Calculated properties

1. Re2GaAlSi2 [Pmma], (001) surface: r2SCAN surface energy γ 2.05 J/m^2
2. Lu3O3(OH)Se [R-3m]: optB86b-vdW volume per atom 13.9 A^3/atom
3. Rh5In3 [Cmmm], (001) surface: RPA, on RPBE's structures ΔE_ads of CO at the RPA level -1.49 eV
4. Y3RbF10 [Fm-3m], (111)-oriented surface: r2SCAN ionization energy 8.73 eV
5. CaPtSi [P213]: r2SCAN volumetric mass density 6.85 g/cm3, signed distance to the hull of all other phases (positive above) -34 meV atom⁻¹, cohesive energy 5.22 eV/atom, total DOS at the Fermi energy 0.18 per eV per atom
6. SrBa2SiO5 [I4/mcm], (112)-oriented surface: r2SCAN (remark: may be polar) surface energy γ 1.43 J/m^2
7. SnCdSbP [Cc]: r2SCAN+rVV10 volumetric mass density 5.41 g/cm3, signed distance to the hull of all other phases (positive above) 20 meV atom⁻¹, cohesive energy 2.86 eV/atom
8. AgTi2C [Pmmn]: r2SCAN volumetric mass density 6.39 g/cm3, signed distance to the hull of all other phases (positive above) 29 meV atom⁻¹, cohesive energy 5.51 eV/atom, total DOS at the Fermi energy 0.64 per eV per atom
9. InNb2O5 [Pnma]: r2SCAN (remark: the magnetic order is undecided) highest magnetic moment on any atom 0.15 μ_B, magnetic polarization J 0.05 T, absolute spin polarisation at the Fermi level 24 %, min(E_non-FM) − E_FM 0.0 meV per magnetic atom
10. Zn3Ca5Ge4O16 [P-1], (10-1)-oriented surface: r2SCAN surface energy γ 1.17 J/m^2
11. Ir3Sr2O9 [Cmcm], (010)-oriented surface: r2SCAN molecular H2 adsorption energy (DFT, r2SCAN) -0.17 eV
12. rhombohedral CuLaO3, neutral V_{O}: r2SCAN+U vacancy-induced change in total magnetic moment 0.00 μ_B